Calculated properties

alpha-GaN, calcium–fluorine complex (Ca(Ga)–F(i)), charge -1, spin 1/2, about C1 symmetry, nucleus: Ga with 4 N at 1.93 to 1.97 Å, 1.97 Å from the atom with the most spin | HSE06 (remark: the isotropic part lacks core polarization) | principal value of A(⁶⁹Ga) closest to zero -75.3 MHz | intermediate-magnitude principal value of the ⁶⁹Ga hyperfine tensor -76.2 MHz | gallium-69 hyperfine parameter along the principal axis of strongest coupling -81.9 MHz